Simulation summary

According to r2SCAN ΔSCF, C on Si's site next to S on Si's site in diamond cubic Si [Fd-3m] (charge 0, atom: S with 3 Si at 2.30 to 2.31 Å, part of the defect) (remark: such values missed their lab check, which had only other elements; one k-point can split like atoms by about 0.3 eV; less sure, as charge may have moved towards the hole) has a S 2p core-level binding energy shift relative to substitutional S on the Si site in charge state 0 of 0.15 eV and a S 2p XPS shift due to final-state effects (referenced to sulfur substituting for silicon in the 0 charge state) of 0.38 eV.
At the PBEsol ΔSCF on r2SCAN geometries level, Ag on Zn's site next to S on O's site in wurtzite ZnO [P63mc] (charge +3, atom: S with 2 O at 1.62 Å, 1 Ag at 2.32 Å and 1 Zn at 2.71 Å, part of the defect) (remark: such values missed their lab check, which had only other elements) shows a S 2p core-level binding energy shift relative to substitutional S on the O site in charge state 0 of 4.95 eV.
According to PBEsol ΔSCF on r2SCAN geometries, S on O's site in β-Ga2O3 [C2/m] (charge +2, on the O site with 3 Ga at 1.84 to 1.94 Å, atom: S with 1 O at 1.69 Å and 3 Ga at 2.25 to 2.68 Å, part of the defect) (remark: such values missed their lab check, which had only other elements) has a S 2p core-level binding energy shift relative to substitutional S on the O site in charge state 0 of 2.79 eV.
At the HSE06 ΔSCF on r2SCAN geometries level, a complex of O-site S and O-site S in α-quartz silicon(IV) oxide (charge 0, atom: S with 2 Si at 2.08 to 2.09 Å, part of the defect) (remark: such values missed their lab check, which had only other elements) shows a S 2p core-level binding energy shift relative to substitutional S on the O site in charge state 0 of 0.01 eV.
At the PBEsol ΔSCF on r2SCAN geometries level, a complex of S-site Cl and the H interstitial in molybdenite (moly disulfide) [#194] (2H polytype, at the measured lattice, charge 0, atom: S with 3 Mo at 2.38 to 2.42 Å, 3.7 Å from the defect) (remark: such values missed their lab check, which had only other elements) shows a S 2p core-level shift (CLS) referenced to the ideal bulk crystal of -0.16 eV.
At the r2SCAN ΔSCF level, S on N's site next to interstitial H in wurtzite GaN [P63mc] (charge 0, atom: S with 4 Ga at 2.24 to 2.35 Å, part of the defect) (remark: such values missed their lab check, which had only other elements) shows a S 2p core-level binding energy shift relative to substitutional S on the N site in charge state +1 of -0.56 eV, a S 2p initial-state CLS vs. S_N (q = +1) of -0.52 eV and a S 2p XPS shift due to final-state effects (referenced to sulfur substituting for nitrogen in the +1 charge state) of -0.04 eV.
According to r2SCAN ΔSCF on HSE06+D3(BJ) geometries, an S atom (bonded to 3 Mo at 2.38 to 2.40 Å; 3.2 Å from the defect's centre; 1.5 Å into the monolayer MoS2 from the interface) at an O dangling bond (backed by one Al) (charge -1; 1.3 Å into the amorphous Al2O3 from the interface) in a stack of 1L MoS2 covered by amorphous Al2O3 (remark: atoms' shifts narrowly missed their lab check; one small model of the interface) has an EB(S 2p, with defect) − EB(S 2p, same atom without defect) of -0.27 eV.
At the HSE06 ΔSCF on r2SCAN geometries level, Si-site S in 4H-carborundum [#186] (4H polytype, charge -2, on the Si site with 4 C at 1.88 to 1.89 Å, atom: S with 3 C at 1.86 to 2.33 Å, part of the defect) (remark: such values missed their lab check, which had only other elements) shows a S 2p core-level binding energy shift relative to substitutional S on the C site in charge state +2 of -3.03 eV.
At the r2SCAN ΔSCF level, C on S's site next to C on S's site in 2H-WS2 [P63/mmc] (2H polytype, at the measured lattice, charge -2, atom: S with 3 W at 2.39 to 2.42 Å, 3.2 Å from the defect) (remark: such values missed their lab check, which had only other elements) shows a S 2p core-level shift (CLS) referenced to the ideal bulk crystal of -1.01 eV, an initial-state component of the sulfur 2p XPS chemical shift, referenced to the defect-free host of -1.01 eV and a final-state relaxation contribution to the S 2p BE shift from the perfect-lattice value of 0.00 eV.
According to HSE06 ΔSCF on r2SCAN geometries, a complex of O-site S and the H interstitial in m-hafnium(IV) oxide (charge -1, on the O site with 3 Hf at 2.04 to 2.14 Å, atom: S with 5 Hf at 2.38 to 3.14 Å and 9 O at 2.62 to 3.07 Å, part of the defect) (remark: such values missed their lab check, which had only other elements) has a S 2p core-level binding energy shift relative to substitutional S on the O site in charge state 0 of -0.21 eV.
At the PBEsol ΔSCF on r2SCAN geometries level, O-site S in c-diindium trioxide (charge +2, atom: S with 1 O at 1.68 Å and 3 In at 2.37 to 2.63 Å, part of the defect) (remark: such values missed their lab check, which had only other elements) shows a S 2p core-level binding energy shift relative to substitutional S on the O site in charge state 0 of 2.67 eV.
At the HSE06 ΔSCF on HSE06+D3(BJ) geometries level, an S atom (bonded to 3 W at 2.39 to 2.40 Å; 1.6 Å into the monolayer WS2 from the interface) in a stack of amorphous HfO2 on monolayer WS2 (remark: atoms' shifts narrowly missed their lab check; one small model of the interface) shows a core-level S 2p binding-energy shift (relative to the mean line inside the monolayer WS2) of 0.00 eV.